Simulation summary

| Formula | Symmetry | Theory | Contrast of the mask's dense lines [%] | Mask's difference in best focus between two pitches [nm] |
|---|---|---|---|---|
| Hg<sub>2</sub>ZnIn<sub>6</sub>P<sub>7</sub>S<sub>2</sub> | Imm2 | Meep, on r2SCAN+rVV10 | 93.2 | 8.2 |
| Nb<sub>5</sub>GeSb<sub>2</sub> | I4/mcm | Meep, on r2SCAN+rVV10 | 95.9 | 5.5 |